Calculated properties

crystal, symmetry, case, theory, remark, result
orthorhombic Pt5Cu2Ga, No. 55, -, PBEsol, without LO-TO splitting, highest-frequency Γ mode without LO–TO splitting 223 cm^-1
tetragonal ScHf2Ga9, No. 123, "neutral Sc interstitial (Sc_i), calculated in a cell of 48 atoms", r2SCAN+D3(BJ)-ATM, -, density of states within about 0.4 eV of the Fermi energy 0.335 states/eV per atom
hexagonal NaLiCO3, No. 189, "N at the O position (N_O) (5-fold site), substituted fraction x = 1/18", r2SCAN+D4, -, substitutional energy 4.37 eV
Mg6Pd2Cu, P-3m1, "(11-20) surface, 4.6 Å film", PBEsol, -, surface energy σ 0.84 J/m2
monoclinic PtGeSb, No. 14, -, SG4, -, density of states within about 0.4 eV of the Fermi energy 0.174 states/eV per atom
cubic MgIn7, No. 225, "Cd at the Mg position (Cd_Mg), substituted fraction x = 1/4", MS1, doubtful: it includes the strain energy of another functional's geometry, substitutional energy 0.49 eV
(11-20) rhombohedral RuNiCu2 surface, No. 160, 6.4 Å thin film, HSE06, -, calculated electronic band gap 0.00 eV
ZrNbRuC, P-6m2, -, r2SCAN, -, calculated electronic band gap 0.00 eV
tetragonal MgZrGa6, No. 123, -, r2SCAN, -, lattice constant a 5.846 angstrom; length of lattice vector c 4.023 angstrom
(010) orthorhombic-I HfO2 surface, -, 15.0 Å thin film, HSE06, -, valence band maximum below the vacuum level 8.13 eV
hexagonal MoSeTe, No. 186, "isolated sheet, 2L", G0W0+BSE, -, binding energy Eb of the lowest-energy direct exciton 0.267 eV
Fe2O3, R-3c, "F substituting for O, 4.17% F", r2SCAN+rVV10, "doubtful: the cells may be in different spin or electronic states, so their differences needn't come from the stated change", net spin magnetisation per cell 79 Bohr magnetons
Sb2AsS2, C2/m, "Fe substituting for Sb (3-fold site), 1 in 12", vdW-DF-cx, "doubtful: the moment doesn't fit the electron count, so bands are partly filled on this k-mesh", calculated gap between the highest occupied and lowest unoccupied levels 0.000 eV
(100) tetragonal Ti2WB2 surface, No. 127, 12.0 Å thin film, PBEsol, -, density of states within about 0.2 eV of the Fermi energy 0.583 states/eV per atom
Li2MnBr5, Cm, "Ti substituting for Mn, 1 in 4", r2SCAN, -, substitutional energy -2.09 eV
(100) tetragonal La4Ag3Sn surface, No. 139, 10.8 Å thin film, LDA, doubtful: it includes the strain energy of another functional's geometry, surface energy σ 0.89 J/m2
(11-20) rhombohedral CdInAsS surface, No. 160, 12.7 Å thin film, LDA, doubtful: it includes the strain energy of another functional's geometry, surface energy σ 0.54 J/m2
rhombohedral SrEuCa12, No. 148, -, r2SCAN, -, volume 44.0 Å^3/atom
α-Si3N4, -, "Se at the Si position (Se_Si) (site 1 of 2), substituted fraction x = 1/12", PBEsol, -, substitutional energy 7.55 eV
(010) orthorhombic ZrNbSi surface, No. 62, 7.2 Å thin film, r2SCAN, -, mean NN distance 2.638 angstrom; separation of the film's two opposite outermost atomic planes 5.409 angstrom; min. internuclear distance 2.577 angstrom
(110) cubic Sc2RuIr surface, No. 225, 4.5 Å thin film, HSE06, doubtful: it includes the strain energy of another functional's geometry, surface energy σ 2.19 J/m2
(100) tetragonal TbCo2B2 surface, No. 139, 3.5 Å thin film, PBEsol, not the ground state, magnetic moment per atom 1.42 μB/atom
tetragonal Hf5Ru4Zn, No. 123, -, r2SCAN+SOC, -, density of states within about 0.4 eV of the Fermi energy 0.276 states/eV per atom
(100) tetragonal ZrNiSi surface, No. 139, 11.1 Å thin film, r2SCAN, -, calculated electronic band gap 0.00 eV
SrAgCu2, R3m, "(11-20) surface, 8.6 Å film", LDA, -, density of states within about 0.2 eV of the Fermi energy 0.430 states/eV per atom
ilmenite-type LiNbO3, -, "Na at the Nb position (Na_Nb), substituted fraction x = 1/8", r2SCAN+rVV10, -, net spin magnetisation per cell 4 Bohr magnetons; largest atomic spin magnetic moment 0.823 Bohr magnetons
(010) orthorhombic Zr2VCN2 surface, No. 44, 6.7 Å thin film, AM05, doubtful: it includes the strain energy of another functional's geometry, surface energy σ 1.39 J/m2
KBiSeTe, R3m, "Sb substituting for Se, 1 in 7", RS-DDH, -, calculated max. energy gap near EF 0.925 eV; net spin magnetisation per cell 1 Bohr magnetons; largest atomic spin magnetic moment 0.286 Bohr magnetons
tetragonal ordered ZrSi0.5Ge0.5O4, No. 119, -, SevenNet-0 (machine-learned potential), -, ΔHf -2.81 eV per atom
orthorhombic LaInO3, No. 62, "P at the O position (P_O) (4-fold site), substituted fraction x = 1/24", r2SCAN, -, net spin magnetisation per cell 1 Bohr magnetons; largest atomic spin magnetic moment 0.467 Bohr magnetons
hexagonal Bi2Ge3O9, No. 176, "Mg at the Bi position (Mg_Bi), substituted fraction x = 1/4", r2SCAN, "doubtful: the moment doesn't fit the electron count, so bands are partly filled on this k-mesh", net spin magnetisation per cell 0.778 Bohr magnetons; largest atomic spin magnetic moment 0.127 Bohr magnetons
(100) orthorhombic SrO2 surface, No. 63, 5.2 Å thin film, LDA, -, valence band maximum below the vacuum level 3.83 eV